* MgHgZn₃Te₅ in Imm2: v2-sregTM me* 0.10 mₑ
* CsBrCl2 in P63/mmc, +3% biaxial strain in the (0001) plane, other dimensions held: TASK me* 3.21 mₑ
* CsRbAgBi in P2₁/m: DFT (PBEsol) me* 0.18 mₑ
* ZnInGaSe₂Te₂ in C2: HSE06 hybrid DFT (remark: doubtful) me* 0.22 mₑ
* Ca₃MgMo₄O₁₆ in C2, +1.5% [001]/[010] shear strain: DFT (PBEsol) (remark: doubtful) me* 8.18 mₑ
* LaCuF₄ in P4/mmm: DFT (PBEsol) me* 0.58 mₑ
* ZnAs₂Te in R3m, under biaxial strain of +1% in the (0001) plane, other dimensions fixed: HSE06+D3 (remark: doubtful) me* 0.23 mₑ
* Zn₂GaPN₄ in I4̄: DFT (PBEsol) me* 0.30 mₑ
* BaAu₂SnSeS₃ in P1: DFT (PBEsol) me* 0.40 mₑ
* YTaN2O in P21/c: r2SCAN meta-GGA me* 0.58 mₑ
* AlB4N5 in I-4, +1.5% uniaxial strain along [001]: r2SCAN meta-GGA me* 0.41 mₑ
* PbSb2O6 in P-31m: DFT (PBEsol) me* 0.40 mₑ
* Mg₂As₂O₇ in P1̄, at the lattice parameters of Mg₂V₂O₇: r2SCAN meta-GGA me* 0.44 mₑ
* C₂₈H₂₂O₂S₄ in P2₁/c, at 0.5 gigapascals: HLE17 me* 3.55 mₑ
* Ag₆SbPTe₆ in R3m: r2SCAN meta-GGA (remark: doubtful) me* 0.51 mₑ
* Mg₄CdBeS₆ in P2/m: DFT (PBEsol) (remark: doubtful) me* 0.33 mₑ
* Ba5SrTi4O14 in Amm2: LAK me* 0.72 mₑ
* Cs2AuBi in Cmcm, +3% biaxial strain in the (100) plane, other dimensions held: DFT (PBEsol) me* 0.21 mₑ
* Cs₄K₂SbP in P6̄m2, uniaxial strain ∥ [0001]: +1%: DFT (PBEsol) (remark: doubtful: the gap is so narrow that the bands may be inverted) me* 0.16 mₑ
* H4SnNCl3 in R3: r2SCAN meta-GGA me* 0.71 mₑ
* In2AlN3 in P3m1: LAK me* 0.14 mₑ
* C₄Si in R3m, uniaxial strain ∥ [0001]: -2.4%: r2SCAN meta-GGA me* 0.42 mₑ
* CdSiF6 in R-3: DFT (PBEsol) me* 0.58 mₑ
* Sr₂OPo in P4/nmm: BEEF-vdW me* 0.24 mₑ
* RaAg₂SiS₄ in I222, +2.4% [010]/[001] shear strain: DFT (PBEsol) me* 0.25 mₑ
* moganite (SiO₂), uniaxial strain ∥ [100]: +3%: r2SCAN meta-GGA me* 0.50 mₑ; vs experiment: SiO2 (amorphous): electron mass = 0.5 m_e (film, tunnelling effective mass, thermally grown thin oxide, Fowler-Nordheim tunnelling)
* Al₅InP₂As₄ in P3m1, uniaxial strain ∥ [11̄00]: +1%: TM me* 0.33 mₑ
* C₆H₄ClN₃ in Fdd2: TASK (remark: doubtful) me* 2.33 mₑ
* Ca₂Sc₂O₅ in P4/mmm: HSE06 hybrid DFT me* 0.77 mₑ
* SrMg2As2O8 in P-3: DFT (PBEsol) me* 0.47 mₑ
* SrTiV2O8 in C2/m: r2SCAN meta-GGA me* 1.16 mₑ
* CH4N2O in P21212: HSE12s+SOC me* 0.87 mₑ